Calculated properties

Calculations on the gas-phase dissociative ionization e⁻ + RhCp(NCMe) → Rh(NCMe) + Cp⁺ + 2 e⁻ (NCMe: acetonitrile) with r²SCAN-D4//ωB97X-D3(BJ) (remark: not checked against measurements) yield a thermodynamic energy threshold E$_{thr}$ at 0 K of 11.87 eV.
Calculations on the gas-phase ion-pair formation e⁻ + CrCp(NH2) → CrCp⁺ + NH2⁻ + e⁻ with r²SCAN-D4//ωB97X-D3(BJ) (remark: not checked against measurements) yield a thermodynamic energy threshold E$_{thr}$ at 0 K of 9.48 eV.
Calculations on the gas-phase ion-pair formation e⁻ + TaCl3(NMe2) → TaCl3⁻ + NMe2⁺ (rearranged) + e⁻ with CCSD(T)//ωB97X-D3(BJ) (remark: not checked against measurements; a ground state's spin is unsure) yield a thermodynamic energy threshold E$_{thr}$ at 0 K of 8.25 eV.
With B2GP-PLYP-D3(BJ)//ωB97X-D3(BJ), we obtain for the gas-phase dissociative ionization e⁻ + Y(NH2)(NMe2)2 → Y(NH2)(NMe2)⁺ + NMe2 + 2 e⁻ (remark: not checked against measurements) a thermodynamic energy threshold E$_{thr}$ at 0 K of 8.92 eV.
Calculations on the gas-phase dissociative ionization e⁻ + NbCl5(SMe2) → NbCl5⁺ + Me2S + 2 e⁻ with r²SCAN-D4//ωB97X-D3(BJ) (remark: not checked against measurements) yield a thermodynamic energy threshold E$_{thr}$ at 0 K of 10.84 eV.
Calculations on the gas-phase dissociative electron attachment e⁻ + TeCl(OSiMe3) → TeCl + OSiMe3⁻ with r²SCAN-D4//ωB97X-D3(BJ) (remark: not checked against measurements) yield a thermodynamic energy threshold E$_{thr}$ at 0 K of -0.09 eV.
With r²SCAN-D4//ωB97X-D3(BJ), we obtain for the gas-phase dissociative electron attachment e⁻ + Ti(SiMe3)(OMe)3 → Ti(OMe)3 + SiMe3⁻ (remark: not checked against measurements) a thermodynamic energy threshold E$_{thr}$ at 0 K of 1.32 eV.
With PBE0-D3(BJ)//ωB97X-D3(BJ), we obtain for the gas-phase dissociative ionization e⁻ + Pt(CO)2(NMe3) → Pt(CO)(NMe3) + CO⁺ + 2 e⁻ (remark: not checked against measurements) a thermodynamic energy threshold E$_{thr}$ at 0 K of 14.80 eV.
With PBE0-D3(BJ)//ωB97X-D3(BJ), we obtain for the gas-phase dissociative ionization e⁻ + La(OH)(OEt)2 → La(OEt)2⁺ + OH + 2 e⁻ (remark: not checked against measurements) a thermodynamic energy threshold E$_{thr}$ at 0 K of 9.71 eV.
With B2GP-PLYP-D3(BJ)//ωB97X-D3(BJ), we obtain for the gas-phase dissociative ionization e⁻ + BCl2(hfac) → BCl(hfac) + Cl⁺ + 2 e⁻ (hfac: hexafluoroacetylacetonato) (remark: not checked against measurements) a thermodynamic energy threshold E$_{thr}$ at 0 K of 15.50 eV.
With PBE0-D3(BJ)//ωB97X-D3(BJ), we obtain for the gas-phase dissociative ionization e⁻ + Hf(NHMe)(NMe2)3 → Hf(NMe2)3 + NHMe⁺ (rearranged) + 2 e⁻ (remark: not checked against measurements) a thermodynamic energy threshold E$_{thr}$ at 0 K of 10.25 eV.
With r²SCAN-D4//ωB97X-D3(BJ), we obtain for the gas-phase dissociative ionization e⁻ + RuH(iPr-amd)(CO)2 → RuH(iPr-amd)(CO) + CO⁺ + 2 e⁻ (iPr-amd: N,N'-diisopropylacetamidinato) (remark: not checked against measurements) a thermodynamic energy threshold E$_{thr}$ at 0 K of 16.40 eV.
With ωB97M-V//ωB97X-D3(BJ), we obtain for the ion-pair channel of gas-phase W(CO)$_{5}$(thf) under electron impact, e⁻ + W(CO)$_{5}$(thf) → W(CO)$_{5}$⁻ + C4H8O•⁺ + e⁻ (thf: tetrahydrofuran) (remark: not checked against measurements) a thermodynamic energy threshold E$_{thr}$ at 0 K of 8.42 eV.
With PBE0-D3(BJ)//ωB97X-D3(BJ), we obtain for the gas-phase dissociative ionization e⁻ + WOCl4(thf) → WCl4(thf)⁺ + O + 2 e⁻ (thf: tetrahydrofuran) (remark: not checked against measurements) a thermodynamic energy threshold E$_{thr}$ at 0 K of 12.97 eV.
Calculations on the MoO$_{2}$Cl$_{2}$⁻/MoO$_{2}$Cl$_{2}$(thf) DEA channel (gas phase, intact THF as the neutral fragment) (thf: tetrahydrofuran) with ωB97M-V//ωB97X-D3(BJ) (remark: not checked against measurements) yield a thermodynamic energy threshold E$_{thr}$ at 0 K of -2.20 eV.
Calculations on the gas-phase dissociative electron attachment e⁻ + CrCp(CO)2(NO) → CrCp(CO)2 + NO⁻ with B2GP-PLYP-D3(BJ)//ωB97X-D3(BJ) (remark: not checked against measurements; the double hybrid and the other functionals disagree; spin-contaminated) yield a thermodynamic energy threshold E$_{thr}$ at 0 K of 4.51 eV.
With CCSD(T)//ωB97X-D3(BJ), we obtain for the gas-phase ion-pair formation e⁻ + TiCl3(NMe2) → TiCl3⁻ + NMe2⁺ (rearranged) + e⁻ (remark: not checked against measurements; some of this molecule's thresholds have a large triples correction) a thermodynamic energy threshold E$_{thr}$ at 0 K of 7.20 eV.
With PBE0-D3(BJ)//ωB97X-D3(BJ), we obtain for the gas-phase dissociative ionization e⁻ + ScPhCl2 → ScPhCl⁺ + Cl + 2 e⁻ (remark: not checked against measurements) a thermodynamic energy threshold E$_{thr}$ at 0 K of 11.29 eV.
With CCSD(T)//ωB97X-D3(BJ), we obtain for the gas-phase dissociative ionization e⁻ + AlMe2(CH2Ph) → AlMe2 + CH2Ph⁺ + 2 e⁻ (remark: not checked against measurements) a thermodynamic energy threshold E$_{thr}$ at 0 K of 10.30 eV.
Calculations on the gas-phase dissociative ionization e⁻ + HNMe2 → NMe2⁺ (rearranged) + H + 2 e⁻ (parent molecule: dimethylamine) with PBE0-D3(BJ)//ωB97X-D3(BJ) yield a thermodynamic energy threshold E$_{thr}$ at 0 K of 9.66 eV.
With CCSD(T)//ωB97X-D3(BJ), we obtain for the gas-phase ion-pair formation e⁻ + IrH(chd) → IrH⁻ + chd⁺ + e⁻ (chd: 1,3-cyclohexadiene) (remark: not checked against measurements; some of this molecule's thresholds have a large triples correction) a thermodynamic energy threshold E$_{thr}$ at 0 K of 9.97 eV.
Calculations on the gas-phase ion-pair formation e⁻ + HfF2(NMe2)2 → HfF2(NMe2)⁻ + NMe2⁺ (rearranged) + e⁻ with B2GP-PLYP-D3(BJ)//ωB97X-D3(BJ) (remark: not checked against measurements) yield a thermodynamic energy threshold E$_{thr}$ at 0 K of 9.09 eV.
Calculations on the gas-phase dissociative ionization e⁻ + SnH2(NMe2)2 → SnH(NMe2)2⁺ + H + 2 e⁻ with CCSD(T)//ωB97X-D3(BJ) (remark: not checked against measurements) yield a thermodynamic energy threshold E$_{thr}$ at 0 K of 9.24 eV.
With ωB97M-V//ωB97X-D3(BJ), we obtain for the gas-phase dissociative ionization e⁻ + Zr(vinyl)(NMe2)3 → Zr(vinyl)(NMe2)2⁺ + NMe2 + 2 e⁻ (remark: not checked against measurements) a thermodynamic energy threshold E$_{thr}$ at 0 K of 9.12 eV.